Calculated properties

adsorbate-free Ge(100) with buckled Ge-Ge dimers in a p(2×2) arrangement, N atom (in H3N2; bonded to 2 H and N, and to Ge of the surface) of the adsorbed product of the step N2H4 → NHNH2* + H* (N2H4 dissociates at a bond to H), coverage 0.78 per nm² by r²SCAN+rVV10 (remark: the product may have lower forms) => bonded N–H distance 1.02 Å, N–N bond length 1.45 Å, bond length between adsorbate N and surface Ge 2.16 Å, height z (z = 0 at the top heavy atom of the adsorbate-free surface) 1.3 Å
interstitial O near the interface of orthorhombic Hf0.5Zr0.5O2(100) on amorphous Al2O3, 0.6 Å into the orthorhombic Hf0.5Zr0.5O2 from interface 1, bonded to 1 Al + 1 Hf + 1 O + 1 Zr at charge +2, bonded to 1 Al + 1 Hf + 1 Zr at charge -2 by HSE06 (remark: one site in one model; a metastable level; the defect moves or rebonds away from this site; this method missed its lab check; includes rebonding) => Franck–Condon level for the +2 → +1 charge change, measured up from the VBM of orthorhombic Hf0.5Zr0.5O2 5.62 eV, relaxation energy after the vertical transition from charge +2 to +1 4.05 eV, configuration-coordinate difference ΔQ between the +2 and +1 charge states 8.5 amu^½ Å
anatase TiO2 (I4_1/amd), He_i defect, in the lowest form on its migration path by r2SCAN (remark: not checked against measurements) => relaxation volume in charge state 0 2.5 Å^3
fluorinated monoclinic HfO2(001), with 7.6 bridging F per nm², C atom (bonded to 3 H and C; C-C 1.53 Å) of intact adsorbed ZnEt2, coverage 0.95 per nm² by r²SCAN ΔSCF on r²SCAN+rVV10 geometries (remark: not checked against measurements; one of several forms of this termination; the surface is metastable, as it has a lower form) => shift in C 1s core-electron binding energy from that of C bonded to 3 H and C in gas-phase ZnEt2 -0.28 eV, initial-state part of the C 1s shift (relative to C bonded to 3 H and C in gaseous ZnEt2) 0.99 eV, final-state C 1s core-level shift contribution relative to the C bonded to 3 H and C in free ZnEt2 molecules -1.27 eV
bare (1-102)-oriented α-Al2O3 surface, etch step *OH + *OH → *O + H2O(g) (H2O forming from OH and a neighbouring OH; once the site has reacted with 2 HBr), 1.22 nm² cell by HSE06-D3(BJ)//r²SCAN+rVV10 (remark: the initial surface may have a lower form) => computed E_gap (thin slab, incl. surface states, before reaction) 5.42 eV, pre-reaction highest occupied energy level of the slab with respect to vacuum -8.00 eV, pre-reaction lowest unoccupied energy level of the slab with respect to vacuum -2.58 eV
(Sr,W)-codoped HfO2 in the non-polar Pbcn phase, with Sr on 3.12% and W on 3.12% of cation sites, stress-free, one quasi-random Hf30SrWO64 cell by HSE06 on r²SCAN+rVV10 geometries (remark: not checked against measurements) => energy relative to the polar orthorhombic Pca2_1 phase -16.6 meV per formula unit
gaseous B(NH3), name: ammineboron by binary-encounter-Bethe (BEB) theory on G0W0 levels//ωB97X-D3(BJ) (remark: not checked against measurements) => electron-impact ionization rate constant (Maxwellian EEDF, Te = 2 eV) 1.6e-15 m³/s, electron-impact ionization rate constant (Maxwellian EEDF, Te = 3 eV) 6.2e-15 m³/s, electron-impact ionization rate constant (Maxwellian EEDF, Te = 5 eV) 2.2e-14 m³/s, electron-impact ionization rate constant (Maxwellian EEDF, Te = 10 eV) 7e-14 m³/s
RuSi (Pm-3m), Cd_Ru defect by PBEsol on r²SCAN geometries (remark: not checked against measurements; may not be converged with the cell's size) => solution energy of Cd relative to bulk Cd and bulk Ru 4.68 eV